r²SCAN + transition-state theory with a kT/h prefactor run on a regular Si-O bond near the interface of HfO2/SiO2 on Si0.75Ge0.25(001) strained to Si, 0.5 Å into the amorphous SiO2 from interface 1, the upper (001) face of Si0.75Ge0.25 against SiO2, total charge 0, reaction: Si-O + NH3 → Si-NH2 + H-O (remark: one path at one site in one model; not checked against measurements) finished: base-10 logarithm of the zero-point-corrected forward rate in s⁻¹ at 125 °C = -24.8, base-10 logarithm of the zero-point-corrected forward rate in s⁻¹ at 400 °C = -9.2
HISS + transition-state theory with a kT/h prefactor run on three-coordinated Si defect (2 × N, 1 × O neighbors) near the interface of Si(001) with Si4O5N2, 1.9 Å into the amorphous Si4O5N2 from interface 1, total charge 0, reaction: Si• + H2 → Si-H + H (remark: one path at one site in one model; not checked against measurements) finished: base-10 logarithm of the zero-point-corrected forward rate in s⁻¹ at 125 °C = 6.2, base-10 logarithm of the zero-point-corrected forward rate in s⁻¹ at 400 °C = 9.2, log10 kr (s⁻¹, ZPE-corrected, T = 125 °C) = 10.3, log10 kr (s⁻¹, ZPE-corrected, T = 400 °C) = 11.6
HISS + transition-state theory with a kT/h prefactor run on Si dangling bond (backed by two Si and one O) near the interface of SiO2 on Si(001) (model 3), 0.7 Å into the Si from interface 2, total charge 0, reaction: Si-H → bare Si + H in a nearby bond (remark: one path at one site in one model; the same calculation in HSE06 missed its lab check) finished: base-10 logarithm of the zero-point-corrected forward rate in s⁻¹ at 125 °C = -27.3, base-10 logarithm of the zero-point-corrected forward rate in s⁻¹ at 400 °C = -10.7, log10 kr (s⁻¹, ZPE-corrected, T = 125 °C) = 3.1, log10 kr (s⁻¹, ZPE-corrected, T = 400 °C) = 7.3
r²SCAN + transition-state theory with a kT/h prefactor run on Si dangling bond (backed by three O) near the interface of nitrided SiO2 on Si0.75Ge0.25(110) strained to Si, 6.1 Å into the amorphous SiO2 from interface 1, total charge 0, reaction: Si• + H2 → Si-H + H (remark: one path at one site in one model; the same calculation in HSE06 missed its lab check) finished: base-10 logarithm of the zero-point-corrected forward rate in s⁻¹ at 125 °C = 8.6, base-10 logarithm of the zero-point-corrected forward rate in s⁻¹ at 400 °C = 10.6
r²SCAN + transition-state theory with a kT/h prefactor run on In dangling-bond defect (two In–P back bonds, one In–O) in the interfacial region of Al2O3 on In-terminated InP(001), 0.5 Å into the InP from interface 1, the upper cation-terminated (001) face of InP against Al2O3, total charge 0, reaction: In• + H2 → In-H + H (remark: one path at one site in one model; the released atom ends up bonded, not free; not checked against measurements) finished: base-10 logarithm of the zero-point-corrected forward rate in s⁻¹ at 125 °C = -1.0, base-10 logarithm of the zero-point-corrected forward rate in s⁻¹ at 400 °C = 4.9
HSE06 + transition-state theory with a kT/h prefactor run on O vacancy near the amorphous HfO2/amorphous In2O3 interface, 1.6 Å into the amorphous In2O3 from interface 2, total charge +1, reaction: H in the O vacancy → the vacancy + H on a nearby anion (remark: one path at one site in one model; an end point may not be fully relaxed; not checked against measurements) finished: base-10 logarithm of the zero-point-corrected forward rate in s⁻¹ at 125 °C = 1.0, base-10 logarithm of the zero-point-corrected forward rate in s⁻¹ at 400 °C = 6.1
HISS + transition-state theory with a kT/h prefactor run on a Ge dangling bond (backed by three Ge) near the interface of nitrided GeO2 on Ge(001), 0.9 Å into the Ge from interface 1, total charge 0, reaction: Ge• + H2 → Ge-H + H (remark: one path at one site in one model; the released atom ends up bonded, not free; not checked against measurements) finished: base-10 logarithm of the zero-point-corrected forward rate in s⁻¹ at 125 °C = -0.1, base-10 logarithm of the zero-point-corrected forward rate in s⁻¹ at 400 °C = 5.5
r²SCAN + transition-state theory with a kT/h prefactor run on threefold-coordinated Si atom with one dangling bond and three N neighbours, near the interface between Si3N4 and the polar faces of GaN, 1.0 Å into the amorphous Si3N4 from interface 2, the N face, (000-1), of GaN against Si3N4, total charge 0, reaction: Si-H → bare Si + H on a nearby anion (remark: one path at one site in one model; the bonds that change differ from those named; not checked against measurements) finished: base-10 logarithm of the zero-point-corrected forward rate in s⁻¹ at 125 °C = -9.4, base-10 logarithm of the zero-point-corrected forward rate in s⁻¹ at 400 °C = -0.1, log10 kr (s⁻¹, ZPE-corrected, T = 125 °C) = 8.0, log10 kr (s⁻¹, ZPE-corrected, T = 400 °C) = 10.2
HISS + transition-state theory with a kT/h prefactor run on near-interfacial V_O in model 2 of an amorphous SiO2/InGaZnO4 bilayer, both layers amorphous, 0.5 Å into the amorphous InGaZnO4 from interface 2, total charge +1, reaction: H in the O vacancy → the vacancy + H on a nearby anion (remark: one path at one site in one model; may include a change elsewhere in the stack; not checked against measurements) finished: base-10 logarithm of the zero-point-corrected forward rate in s⁻¹ at 125 °C = -2.1, base-10 logarithm of the zero-point-corrected forward rate in s⁻¹ at 400 °C = 4.3, log10 kr (s⁻¹, ZPE-corrected, T = 125 °C) = 8.7, log10 kr (s⁻¹, ZPE-corrected, T = 400 °C) = 10.6
HISS + transition-state theory with a kT/h prefactor run on near-interface Ga dangling bond with three N back-bonds at Al2O3/Al0.25Ga0.75N(0001), 0.9 Å into the Al0.25Ga0.75N from interface 1, the Ga face, (0001), of Al0.25Ga0.75N against Al2O3, total charge 0, reaction: Ga-H + HF → Ga-F + H2 (remark: one path at one site in one model; an end point may not be fully relaxed; not checked against measurements) finished: base-10 logarithm of the zero-point-corrected forward rate in s⁻¹ at 125 °C = 9.4, base-10 logarithm of the zero-point-corrected forward rate in s⁻¹ at 400 °C = 11.1
r²SCAN + transition-state theory with a kT/h prefactor run on O vacancy near the amorphous HfO2/amorphous InGa3Zn2O8 interface, 1.7 Å into the amorphous InGa3Zn2O8 from interface 2, total charge +1, reaction: H in the O vacancy → the vacancy + H on a nearby anion (remark: one path at one site in one model; not checked against measurements) finished: base-10 logarithm of the zero-point-corrected forward rate in s⁻¹ at 125 °C = -4.5, base-10 logarithm of the zero-point-corrected forward rate in s⁻¹ at 400 °C = 2.9, log10 kr (s⁻¹, ZPE-corrected, T = 125 °C) = -4.9, log10 kr (s⁻¹, ZPE-corrected, T = 400 °C) = 2.6
r²SCAN + transition-state theory with a kT/h prefactor run on an O vacancy near the interface of amorphous Al2O3 on amorphous InGaZn4O7, 2.2 Å into the amorphous InGaZn4O7 from interface 1, total charge +2, reaction: H in the O vacancy + H on a nearby anion → the vacancy + H2 (remark: one path at one site in one model; the reactants have a lower arrangement; not checked against measurements) finished: base-10 logarithm of the zero-point-corrected forward rate in s⁻¹ at 125 °C = -2.1, base-10 logarithm of the zero-point-corrected forward rate in s⁻¹ at 400 °C = 4.3
HISS + transition-state theory with a kT/h prefactor run on a Si dangling bond (backed by two Si and one O) near the interface of HfO2/SiO2 on Si(001), 0.6 Å into the Si from interface 1, the upper (001) face of Si against SiO2, total charge +1, reaction: Si-H + H in a bond of the channel → bare Si + H2 (remark: one path at one site in one model; the reactants have a lower arrangement; the same calculation in HSE06 missed its lab check) finished: base-10 logarithm of the zero-point-corrected forward rate in s⁻¹ at 125 °C = 0.8, base-10 logarithm of the zero-point-corrected forward rate in s⁻¹ at 400 °C = 6.0
LC-ωPBE + transition-state theory with a kT/h prefactor run on DB_As (back bonds to two Ga) near the interface between Al2O3 and (001)-oriented GaAs with As termination, 0.7 Å into the GaAs from interface 1, the upper As-terminated (001) face of GaAs against Al2O3, total charge 0, reaction: among the atoms of As• + HF, a step that breaks As-As, O-Al and F-H and forms As-H, As-As and Al-F (remark: one path at one site in one model; a more direct path may be much lower; an end point may not be fully relaxed; may include a change elsewhere in the stack; not checked against measurements) finished: base-10 logarithm of the zero-point-corrected forward rate in s⁻¹ at 125 °C = 4.8, base-10 logarithm of the zero-point-corrected forward rate in s⁻¹ at 400 °C = 8.4
LC-ωPBE + transition-state theory with a kT/h prefactor run on a Si dangling bond (backed by two C and one N) near the interface of nitrided SiO2 on 4H-SiC(11-20), 0.6 Å into the 4H-SiC from interface 1, total charge 0, reaction: Si• + NH3 → Si-NH2 + H (remark: one path at one site in one model; the bonds that change differ from those named; not checked against measurements) finished: base-10 logarithm of the zero-point-corrected forward rate in s⁻¹ at 125 °C = -1.3, base-10 logarithm of the zero-point-corrected forward rate in s⁻¹ at 400 °C = 4.7, log10 kr (s⁻¹, ZPE-corrected, T = 125 °C) = 5.9, log10 kr (s⁻¹, ZPE-corrected, T = 400 °C) = 9.0
HSE06 + transition-state theory with a kT/h prefactor run on O vacancy near the amorphous HfO2/amorphous In3GaZn2O8 interface, 0.5 Å into the amorphous In3GaZn2O8 from interface 1, total charge 0, reaction: the O vacancy + H2 → 2 H on its cations (remark: one path at one site in one model; not checked against measurements) finished: base-10 logarithm of the zero-point-corrected forward rate in s⁻¹ at 125 °C = 1.9, base-10 logarithm of the zero-point-corrected forward rate in s⁻¹ at 400 °C = 6.6, log10 kr (s⁻¹, ZPE-corrected, T = 125 °C) = 1.2, log10 kr (s⁻¹, ZPE-corrected, T = 400 °C) = 6.2